Simulation summary

According to HSE06+rVV10 on r2SCAN+rVV10 geometries, one Na atom on free-standing monolayer graphene with a single C vacancy at 6% biaxial stretching (remark: the same calculation in r2SCAN+rVV10 missed its lab check) has a binding energy at the global-minimum site with respect to the free atom, positive if bound of 2.62 eV and an energy of the lowest-energy site referenced to the adatom on the pristine sheet of -1.26 eV.

At the rev-vdW-DF2 on r2SCAN+rVV10 geometries level, one Na atom on free-standing monolayer GaS with one S vacancy in the upper face (remark: the same calculation in r2SCAN+rVV10 missed its lab check) shows a binding energy at the global-minimum site with respect to the free atom, positive if bound of 1.71 eV, an energy of the transition state for crossing the sheet, with the free atom as zero of 1.43 eV, an energy of the lowest-energy site referenced to the adatom on the pristine sheet of -0.96 eV and a relative energy of the pass-through transition state (zero: adatom on pristine sheet) of 2.19 eV.

According to PBEsol on rescaled r2SCAN geometries, the substitutional-interstitial F-O pair (F on the Cu site) in copper [#225] (cell with 108 lattice sites, defect–defect distance 2.73 Å, 2 bridging host atoms, O 6-fold coordinated to Cu) (remark: not checked against measurements; the interaction reaches far, so further shells and periodic images may matter) has an E_b (positive if bound) of 0.315 eV.

At the HSE06+rVV10 on r2SCAN+rVV10 geometries level, one Ti atom on suspended single-layer 1H-WS2 with a pair of neighbouring V_S in the upper face (remark: the same calculation in r2SCAN+rVV10 missed its lab check) shows a binding energy at the global-minimum site with respect to the free atom, positive if bound of 4.86 eV, an energy of the transition state for crossing the sheet, with the free atom as zero of -0.78 eV, an energy of the lowest-energy site referenced to the adatom on the pristine sheet of -3.21 eV and a relative energy of the pass-through transition state (zero: adatom on pristine sheet) of 0.87 eV.

At the PBEsol on rescaled r2SCAN geometries level, the substitutional-interstitial Cu-O pair (Cu on the Al site) in aluminum [#225] (periodic simulation cell of 108 sites) (remark: not checked against measurements; takes r2SCAN's k-mesh correction, which is too large for this functional; may not be converged with the k-mesh) shows an E_b of the most stable configuration found (E_b > 0 for attraction) of 0.039 eV.

At the r2SCAN+rVV10 level, one Pt adatom on freestanding monolayer h-BN with a single V_B, in-plane lattice expanded by 4% biaxially (remark: this method missed its lab check) shows a binding energy at the global-minimum site with respect to the free atom, positive if bound of 7.36 eV, an energy of the transition state for crossing the sheet, with the free atom as zero of -6.63 eV, an energy change on moving one Pt atom from the bulk to its most stable site of -1.25 eV, an energy at the through-sheet saddle point with respect to bulk platinum of -0.52 eV, an energy of the lowest-energy site referenced to the adatom on the pristine sheet of -5.35 eV and a relative energy of the pass-through transition state (zero: adatom on pristine sheet) of -4.62 eV.

At the HSE06+rVV10 on r2SCAN+rVV10 geometries level, one aluminum atom on an unsupported, defect-free monolayer of GaS (remark: the same calculation in r2SCAN+rVV10 missed its lab check) shows a binding energy at the global-minimum site with respect to the free atom, positive if bound of 0.89 eV and an energy of the transition state for crossing the sheet, with the free atom as zero of 0.35 eV.

At the r2SCAN+rVV10 level, one Ti atom on free-standing pristine monolayer 1H-MoS2, at 2% biaxial tension (remark: this method missed its lab check) shows a binding energy at the global-minimum site with respect to the free atom, positive if bound of 2.62 eV, an energy of the transition state for crossing the sheet, with the free atom as zero of -1.41 eV, an energy change on moving one Ti atom from the bulk to its most stable site of 2.26 eV and an energy at the through-sheet saddle point with respect to bulk titanium of 3.46 eV.

At the HSE06+rVV10 on r2SCAN+rVV10 geometries level, Mo single atom + V_Se(top) + V_Se(bottom), same column, in free-standing 1H-WSe2 monolayer (remark: the same calculation in r2SCAN+rVV10 missed its lab check) shows a binding energy at the global-minimum site with respect to the free atom, positive if bound of 3.49 eV, an energy of the transition state for crossing the sheet, with the free atom as zero of -1.77 eV, an energy of the lowest-energy site referenced to the adatom on the pristine sheet of -2.73 eV and a relative energy of the pass-through transition state (zero: adatom on pristine sheet) of -1.01 eV.

According to r2SCAN+rVV10, single Ag adatom on a free-standing pristine 1H-MoSe2 monolayer (remark: this method missed its lab check) has a binding energy at the global-minimum site with respect to the free atom, positive if bound of 0.84 eV, an energy of the transition state for crossing the sheet, with the free atom as zero of 3.19 eV, an energy change on moving one Ag atom from the bulk to its most stable site of 2.32 eV and an energy at the through-sheet saddle point with respect to bulk silver of 6.35 eV.

According to r2SCAN+rVV10, one Pd atom on suspended single-layer 1H-MoS2 with a pair of neighbouring V_S in the upper face (remark: this method missed its lab check) has a binding energy at the global-minimum site with respect to the free atom, positive if bound of 4.50 eV, an energy of the transition state for crossing the sheet, with the free atom as zero of 0.09 eV, an energy change on moving one Pd atom from the bulk to its most stable site of -0.06 eV, an energy at the through-sheet saddle point with respect to bulk palladium of 4.52 eV, an energy of the lowest-energy site referenced to the adatom on the pristine sheet of -1.85 eV and a relative energy of the pass-through transition state (zero: adatom on pristine sheet) of 2.74 eV.

At the rev-vdW-DF2 on r2SCAN+rVV10 geometries level, one V atom on free-standing monolayer h-BN with a single N vacancy (remark: the same calculation in r2SCAN+rVV10 missed its lab check; a lower state that displaces an atom of the sheet isn't counted) shows a binding energy at the global-minimum site with respect to the free atom, positive if bound of 2.84 eV and an energy of the lowest-energy site referenced to the adatom on the pristine sheet of -2.07 eV.

According to HSE06+rVV10 on r2SCAN+rVV10 geometries, one antimony atom on an unsupported 1H-WSe2 monolayer with two neighbouring columns of selenium removed (remark: the same calculation in r2SCAN+rVV10 missed its lab check) has a binding energy at the global-minimum site with respect to the free atom, positive if bound of 3.69 eV, an energy of the transition state for crossing the sheet, with the free atom as zero of -2.45 eV, an energy of the lowest-energy site referenced to the adatom on the pristine sheet of -3.38 eV and a relative energy of the pass-through transition state (zero: adatom on pristine sheet) of -2.14 eV.

According to HSE06+rVV10 on r2SCAN+rVV10 geometries, single Fe atom on a freestanding h-BN monolayer with a tetravacancy made by removing one boron atom and its three nearest neighbours (remark: the same calculation in r2SCAN+rVV10 missed its lab check) has a binding energy at the global-minimum site with respect to the free atom, positive if bound of 1.81 eV and an energy of the lowest-energy site referenced to the adatom on the pristine sheet of -1.82 eV.

According to r2SCAN+rVV10, one In atom on free-standing monolayer 1H-MoS2 with a vacancy of one Mo and three of its S neighbours (cut from the upper face) (remark: this method missed its lab check) has a binding energy at the global-minimum site with respect to the free atom, positive if bound of 2.65 eV, an energy of the transition state for crossing the sheet, with the free atom as zero of -2.08 eV, an energy change on moving one In atom from the bulk to its most stable site of -0.01 eV, an energy at the through-sheet saddle point with respect to bulk indium of 0.56 eV, an energy of the lowest-energy site referenced to the adatom on the pristine sheet of -1.25 eV and a relative energy of the pass-through transition state (zero: adatom on pristine sheet) of -0.68 eV.

According to RPBE on r2SCAN+rVV10 geometries, Pd adatom on free-standing O-doped 1H-MoSe2 monolayer (one upper-face Se replaced by O) (remark: the same calculation in r2SCAN+rVV10 missed its lab check) has a binding energy at the global-minimum site with respect to the free atom, positive if bound of 1.42 eV, an energy of the transition state for crossing the sheet, with the free atom as zero of 2.00 eV, an energy of the lowest-energy site referenced to the adatom on the pristine sheet of -0.04 eV and a relative energy of the pass-through transition state (zero: adatom on pristine sheet) of 3.39 eV.